HSE06 gives indium oxychloride (Pmmn, no. 59) a calculated minimum direct band gap of 4.29 eV. G0W0 from r2SCAN gives SiH2 (Cmcm, no. 63) (start: r²SCAN) a lowest direct r2SCAN+G0W0 bandgap of 4.95 eV and a difference between the direct and fundamental band gaps (G0W0 from r2SCAN) of 0.03 eV.